Formula & Space group & System & Functional & Closest N-Al contact [Å] \\
\hline
RuAl & Pm-3m & Cu-N pair (Cu on Ru's site and interstitial N), CsCl type structure, 108-site supercell, 4.69 Å apart, sharing 1 host neighbour, N beside 2 Al and 4 Ru & DFT (r2SCAN) & 1.82 \\